tetragonal PbIn2CdP4 (I-4, No. 82) by r2SCAN+rVV10 → incompressibility 64 GPa
LaNiSn2 (Cmcm) by DFT-r2SCAN → incompressibility 83 GPa
hexagonal AlSc2N (P63/mmc, No. 194) by DFT-r2SCAN → incompressibility 113 GPa
rhombohedral TlRbSe (R3m, No. 160) by r2SCAN+rVV10 → incompressibility 19 GPa
orthorhombic FePrLaN2 (Pnma, No. 62) by DFT-r2SCAN → incompressibility 118 GPa
rhombohedral Ti3HfAlMg3N8 (R-3m, No. 166) by DFT-PBEsol → incompressibility 227 GPa
Zr2S3Cl (R-3m) by DFT-r2SCAN → incompressibility 37 GPa
LiCaAlF6 (P-31c) by DFT-r2SCAN → incompressibility 75 GPa
triclinic NbMnBO5 (P-1, No. 2) by r2SCAN+U → incompressibility 113 GPa
hexagonal GaZnDy (P63mc, No. 186) by DFT-r2SCAN → incompressibility 83 GPa
ZrRhSb (F-43m) by DFT-r2SCAN → incompressibility 149 GPa
orthorhombic WAuCuTe4 (Ama2, No. 40) by DFT-r2SCAN → incompressibility 19 GPa
Mo2O5 (C2/c) by r2SCAN+U → incompressibility 127 GPa
triclinic FeGeO3 (P-1, No. 2) by r2SCAN+U → incompressibility 129 GPa; vs experiment: FeGeO3 (phase not stated): bulk modulus 90 GPa
K2ZnV2O7 (P-421m) by r2SCAN+rVV10 → incompressibility 45 GPa
monoclinic La4BaSi3O13 (P21/m, No. 11) by DFT-r2SCAN → incompressibility 111 GPa